DFT results

DFT-r2SCAN run on TiRhIn [P-62m] finished: Ti 3d projected DOS at the Fermi level (states/eV per Ti atom) = 0.64, Rh 4d projected DOS at the Fermi level (states/eV per Rh atom) = 0.16, In 5s projected DOS at the Fermi level (states/eV per In atom) = 0.007, In 5p projected DOS at the Fermi level (states/eV per In atom) = 0.19
r2SCAN+U run on EuPuF6 [R-3m] finished: Eu 5d projected DOS at the Fermi level (states/eV per Eu atom) = 0.007, Eu 4f projected DOS at the Fermi level (states/eV per Eu atom) = 3.99, Pu 6d projected DOS at the Fermi level (states/eV per Pu atom) = 0.003, Pu 5f projected DOS at the Fermi level (states/eV per Pu atom) = 3.83, F 2p projected DOS at the Fermi level (states/eV per F atom) = 0.040
DFT-r2SCAN run on SrMgPt2Zn [I-4m2] finished: Sr 4d projected DOS at the Fermi level (states/eV per Sr atom) = 0.33, Pt 5d projected DOS at the Fermi level (states/eV per Pt atom) = 0.20, Zn 3d projected DOS at the Fermi level (states/eV per Zn atom) = 0.009
DFT-r2SCAN run on Sr2AgZnN [P2_1/m] finished: Sr 4d projected DOS at the Fermi level (states/eV per Sr atom) = 0.40, Ag 4d projected DOS at the Fermi level (states/eV per Ag atom) = 0.025, Zn 3d projected DOS at the Fermi level (states/eV per Zn atom) = 0.013, N 2p projected DOS at the Fermi level (states/eV per N atom) = 0.21
DFT-r2SCAN run on Y6Mg23S [Fm-3m] finished: Y 4d projected DOS at the Fermi level (states/eV per Y atom) = 1.41, S 3p projected DOS at the Fermi level (states/eV per S atom) = 0.055
DFT-r2SCAN run on YCu2Sn2 [P2_1/m] finished: Y 4d projected DOS at the Fermi level (states/eV per Y atom) = 0.49, Cu 3d projected DOS at the Fermi level (states/eV per Cu atom) = 0.080, Sn 5s projected DOS at the Fermi level (states/eV per Sn atom) = 0.043, Sn 5p projected DOS at the Fermi level (states/eV per Sn atom) = 0.29
DFT-r2SCAN run on Ru2InP [Pmmn] finished: Ru 4d projected DOS at the Fermi level (states/eV per Ru atom) = 0.74, In 5s projected DOS at the Fermi level (states/eV per In atom) = 0.031, In 5p projected DOS at the Fermi level (states/eV per In atom) = 0.18, P 3p projected DOS at the Fermi level (states/eV per P atom) = 0.082
DFT-r2SCAN run on LaCr2C2 [Fddd] finished: La 5d projected DOS at the Fermi level (states/eV per La atom) = 0.30, La 4f projected DOS at the Fermi level (states/eV per La atom) = 0.062, Cr 3d projected DOS at the Fermi level (states/eV per Cr atom) = 0.70, C 2p projected DOS at the Fermi level (states/eV per C atom) = 0.10
DFT-r2SCAN run on AgIrO4 [P-1] finished: Ag 4d projected DOS at the Fermi level (states/eV per Ag atom) = 0.21, Ir 5d projected DOS at the Fermi level (states/eV per Ir atom) = 0.55, O 2p projected DOS at the Fermi level (states/eV per O atom) = 0.22
DFT-r2SCAN run on Mn2Au6In [C2/m] finished: Mn 3d projected DOS at the Fermi level (states/eV per Mn atom) = 0.38, Au 5d projected DOS at the Fermi level (states/eV per Au atom) = 0.071, In 5s projected DOS at the Fermi level (states/eV per In atom) = 0.12, In 5p projected DOS at the Fermi level (states/eV per In atom) = 0.45
DFT-r2SCAN run on Ag3ZnGa [C2/m] finished: Ag 4d projected DOS at the Fermi level (states/eV per Ag atom) = 0.044, Zn 3d projected DOS at the Fermi level (states/eV per Zn atom) = 0.004, Ga 4s projected DOS at the Fermi level (states/eV per Ga atom) = 0.075, Ga 4p projected DOS at the Fermi level (states/eV per Ga atom) = 0.46
DFT-r2SCAN run on YCuAs2 [I4/mmm] finished: Y 4d projected DOS at the Fermi level (states/eV per Y atom) = 0.12, Cu 3d projected DOS at the Fermi level (states/eV per Cu atom) = 0.093, As 4s projected DOS at the Fermi level (states/eV per As atom) = 0.019, As 4p projected DOS at the Fermi level (states/eV per As atom) = 0.23
DFT-r2SCAN run on Ba2MgIn3Al4 [P-4m2] finished: Ba 5d projected DOS at the Fermi level (states/eV per Ba atom) = 0.28, In 5s projected DOS at the Fermi level (states/eV per In atom) = 0.022, In 5p projected DOS at the Fermi level (states/eV per In atom) = 0.15, Al 3p projected DOS at the Fermi level (states/eV per Al atom) = 0.26
DFT-r2SCAN run on Y2RuSn [P4/mmm] finished: Y 4d projected DOS at the Fermi level (states/eV per Y atom) = 0.26, Ru 4d projected DOS at the Fermi level (states/eV per Ru atom) = 0.35, Sn 5s projected DOS at the Fermi level (states/eV per Sn atom) = 0.086, Sn 5p projected DOS at the Fermi level (states/eV per Sn atom) = 0.43
DFT-r2SCAN run on Mg4Au2In [R-3m] finished: Au 5d projected DOS at the Fermi level (states/eV per Au atom) = 0.047, In 5s projected DOS at the Fermi level (states/eV per In atom) = 0.12, In 5p projected DOS at the Fermi level (states/eV per In atom) = 0.45
DFT-r2SCAN run on SrIn(PO4)2 [C2/m] finished: Sr 4d projected DOS at the Fermi level (states/eV per Sr atom) = 0.026, In 5s projected DOS at the Fermi level (states/eV per In atom) = 0.003, In 5p projected DOS at the Fermi level (states/eV per In atom) = 0.015, P 3p projected DOS at the Fermi level (states/eV per P atom) = 0.008, O 2p projected DOS at the Fermi level (states/eV per O atom) = 0.62